First-principles data

- rutile TiO2 with 2 Al for Ti and 1 O vacancy in 8 formula units, lowest arrangement found, (101) film clamped to the lattice of MoO2, space group P1, the ideal rutile cell's axes, single domain at 0 K and fixed strain: r2SCAN+rVV10 with PBEsol's Born charges and ε∞ (remark: this method missed its lab check; the cell is polar, so this may be a frozen ferroelectric's response; undoped rutile TiO2 comes out much too soft) large-signal out-of-plane permittivity over ±1 MV/cm 65.2, through-thickness polarization induced by a 1 MV/cm field (polarity with the weaker response) 5.55 μC cm⁻², capacitive energy density at 1 MV/cm (E ⊥ film plane, stiffer bias direction) 2.70 J/cm³